Calculated properties

r2SCAN meta-GGA predicts that LaHfSbO6 (P312, trigonal) (biaxially strained by -0.5% in the (11-20) plane) has a calculated E_g (direct) of 4.129 eV. SevenNet-0 (machine-learned potential) gives TlHF2 (P63/mmc, hexagonal) an E_f of -1.75 eV per atom. SevenNet-0 (machine-learned potential) predicts that TaMoSi2C4 (P3m1, trigonal) (under 4 GPa pressure) has a cell volume per atom of 11.7 Å3/atom. PBEsol+SOC gives ScRuC2 (P4/nmm, tetragonal) a density of states N(E) averaged over approximately E_F ± 0.2 eV of 0.531 states/eV per atom. DFT (PBEsol) predicts that ordered MgS0.25Se0.5Te0.25 (C222, orthorhombic) (-0.8% [001] uniaxial strain) has an electron effective mass m* of 0.20 mₑ. HSE06+D3 gives COS (R3m, rhombohedral) (under 0.5 GPa pressure) a cell volume per atom of 21.1 Å3/atom. HSE06 hybrid DFT gives Ag5Ge (R32) a density of states N(E) averaged over approximately E_F ± 0.2 eV of 0.264 states/eV per atom. HSE06 hybrid DFT gives Sm4SbSe3 (I4/mmm, tetragonal) (biaxially strained by -1% in the (001) plane) (remark: doubtful: the cells may be in different spin or electronic states, so their differences needn't come from the stated change) a density of states N(E) averaged over approximately E_F ± 0.2 eV of 0.498 states/eV per atom, a spin polarisation in the vicinity of the Fermi level of 99.05 % and a largest atomic spin magnetic moment of 5.802 μB.